Computed values

| Formula | Space group | Method | Remark | Result |
|---|---|---|---|---|
| Ag3NO3S | R3c | DFT-r2SCAN | doubtful | hole eff. mass (directional harmonic avg.) 2.030 m_0 |
| AgYS$_2$ | C2, No. 5 | DFT-r2SCAN | - | hole eff. mass (directional harmonic avg.) 0.636 m_0 |
| MgGeSb2O8 | C2/m | DFT-r2SCAN | doubtful | hole eff. mass (directional harmonic avg.) 1.444 m_0 |
| ZnAlBSe4 | I-4 | DFT-PBEsol | - | hole eff. mass (directional harmonic avg.) 0.891 m_0; polycrystalline shear modulus in the Voigt-Reuss-Hill approximation 27.90 GPa; VRH Young's modulus 71.39 GPa; stiffness matrix element C11 82.39 GPa; stiffness matrix element C12 27.38 GPa |
| Hg₆SeSTe₄ | C2, No. 5 | DFT-r2SCAN | - | hole eff. mass (directional harmonic avg.) 0.715 m_0; Γ-point frequency of the computational cell's topmost phonon branch 316.0 cm^-1; mixing energy relative to Hg$_3$SeTe$_2$ and Hg$_3$STe$_2$ in the C2 structure 0.399 meV per atom |
| InLiNa$_2$BrCl$_5$ | P1, No. 1 | DFT-PBEsol | doubtful | hole eff. mass (directional harmonic avg.) 3.932 m_0 |
| HfBaN$_2$ | I$\bar{4}$2d, No. 122 | mBEEF | - | hole eff. mass (directional harmonic avg.) 0.786 m_0 |
| InKSiGeO$_6$ | C2, No. 5 | DFT (LDA) | doubtful | hole eff. mass (directional harmonic avg.) 3.101 m_0 |
| NbLu$_2$KO$_6$ | R3, No. 146 | DFT-PBEsol | doubtful | hole eff. mass (directional harmonic avg.) 2.418 m_0 |
| ordered MgTe$_{0.25}$S$_{0.75}$ | P$\bar{4}$3m, No. 215 | AM05 | doubtful | hole eff. mass (directional harmonic avg.) 0.733 m_0 |
| AgCsO$_2$ | Pmmm, No. 47 | DFT (LDA) | - | hole eff. mass (directional harmonic avg.) 1.672 m_0 |
| GaPbTlCl$_6$ | P3, No. 143 | DFT-r2SCAN | - | hole eff. mass (directional harmonic avg.) 2.091 m_0 |
| Ca2BiBr | R-3m | DFT-r2SCAN | - | hole eff. mass (directional harmonic avg.) 0.402 m_0 |
| ScAs$_3$Se$_2$Te$_4$ | R3m, No. 160 | r²SCAN+SOC | - | hole eff. mass (directional harmonic avg.) 0.226 m_0 |
| ZnCaSiTe$_4$ | I$\bar{4}$, No. 82 | DFT-PBEsol | - | hole eff. mass (directional harmonic avg.) 1.312 m_0; polycrystalline shear modulus in the Voigt-Reuss-Hill approximation 6.33 GPa; VRH Young's modulus 16.99 GPa; Γ-point frequency of the computational cell's topmost phonon branch 367.4 cm^-1; Poisson's ratio from the Hill-averaged bulk and shear moduli 0.342; longitudinal wave velocity of the polycrystalline aggregate 2.356 km s⁻¹ |
| La$_2$BaO$_4$ | Fd$\bar{3}$m, No. 227 | DFT-r2SCAN | - | hole eff. mass (directional harmonic avg.) 1.342 m_0 |
| BaSrNI | P$\bar{6}$m2, No. 187 | GLLB-SC | doubtful | hole eff. mass (directional harmonic avg.) 3.411 m_0 |
| CsRbCa2As2 | P4mm | DFT (LDA) | - | hole eff. mass (directional harmonic avg.) 0.711 m_0 |
| ZrGeO4 | I41md | MS1 | - | hole eff. mass (directional harmonic avg.) 1.787 m_0 |
| ZnAuCsTe$_2$ | Cmme, No. 67 | DFT-PBEsol | - | hole eff. mass (directional harmonic avg.) 0.489 m_0; polycrystalline shear modulus in the Voigt-Reuss-Hill approximation 4.96 GPa; VRH Young's modulus 13.69 GPa; Poisson's ratio from the Hill-averaged bulk and shear moduli 0.380; longitudinal wave velocity of the polycrystalline aggregate 1.990 km s⁻¹ |
| GaBP$_2$ | R3m, No. 160 | HLE17 | - | hole eff. mass (directional harmonic avg.) 0.304 m_0 |
| CaPtH4 | Immm | DFT-r2SCAN | - | hole eff. mass (directional harmonic avg.) 0.767 m_0 |
| Zn$_2$PbBeS$_4$ | I$\bar{4}$2m, No. 121 | DFT-PBEsol | - | hole eff. mass (directional harmonic avg.) 0.511 m_0; stiffness matrix element C11 107.9 GPa; stiffness matrix element C12 60.11 GPa; stiffness matrix element C13 58.74 GPa; stiffness matrix element C33 53.19 GPa |
| ordered Cd$_{0.4}$Zn$_{0.6}$Te | I$\bar{4}$m2, No. 119 | DFT-PBEsol | - | hole eff. mass (directional harmonic avg.) 0.166 m_0; polycrystalline shear modulus in the Voigt-Reuss-Hill approximation 19.12 GPa; VRH Young's modulus 50.42 GPa; stiffness matrix element C11 76.08 GPa; stiffness matrix element C12 23.78 GPa |
| PbThRb$_2$S$_4$ | P2/m, No. 10 | DFT-PBEsol | - | hole eff. mass (directional harmonic avg.) 0.572 m_0; polycrystalline shear modulus in the Voigt-Reuss-Hill approximation 21.89 GPa; VRH Young's modulus 55.51 GPa; Poisson's ratio from the Hill-averaged bulk and shear moduli 0.268; longitudinal wave velocity of the polycrystalline aggregate 3.631 km s⁻¹; v$_t$ (polycrystal) 2.045 km s⁻¹ |
| Sc$_4$GeO$_8$ | C2/m, No. 12 | r²SCAN+D3(BJ) | doubtful | hole eff. mass (directional harmonic avg.) 6.701 m_0 |
| Bi$_2$Ca$_3$Sr$_2$O$_2$ | P$\bar{4}$m2, No. 115 | DFT-PBEsol | - | hole eff. mass (directional harmonic avg.) 0.179 m_0; polycrystalline shear modulus in the Voigt-Reuss-Hill approximation 28.24 GPa; VRH Young's modulus 71.35 GPa; Γ-point frequency of the computational cell's topmost phonon branch 418.6 cm^-1; mixing energy relative to Sr$_5$Bi$_2$O$_2$ and Ca$_5$Bi$_2$O$_2$ in the P4/mmm structure 10.40 meV per atom; Poisson's ratio from the Hill-averaged bulk and shear moduli 0.263 |
| Bi$_2$SrBaS$_5$ | Cm, No. 8 | DFT-r2SCAN | doubtful | hole eff. mass (directional harmonic avg.) 0.422 m_0 |
| Zn$_2$PCl$_2$ | C2/m, No. 12 | MS0 | doubtful: the cell isn't fully relaxed | hole eff. mass (directional harmonic avg.) 0.729 m_0 |
| PdLiNaF$_6$ | P312, No. 149 | DFT-r2SCAN | doubtful | hole eff. mass (directional harmonic avg.) 5.911 m_0 |
| Sr$_2$LiNSe | P4/mmm, No. 123 | DFT-r2SCAN | - | hole eff. mass (directional harmonic avg.) 0.791 m_0 |
| ordered AuGaSe$_{1.5}$S$_{0.5}$ | Cm, No. 8 | DFT-PBEsol | - | hole eff. mass (directional harmonic avg.) 0.478 m_0; polycrystalline shear modulus in the Voigt-Reuss-Hill approximation 9.69 GPa; VRH Young's modulus 26.28 GPa; Γ-point frequency of the computational cell's topmost phonon branch 344.7 cm^-1; mixing energy relative to AuGaSe$_2$ and AuGaS$_2$ in the I$\bar{4}$2m structure 1.622 meV per atom; Poisson's ratio from the Hill-averaged bulk and shear moduli 0.357 |